When LaIr2GaSi (space group P4/nmm) is calculated with DFT-r2SCAN, the average volume of lanthanum atoms by Bader partitioning is 19.6 Å³, the average volume of iridium atoms by Bader partitioning is 23.1 Å³, the average volume of gallium atoms by Bader partitioning is 13.9 Å³ and the average volume of silicon atoms by Bader partitioning is 11.0 Å³.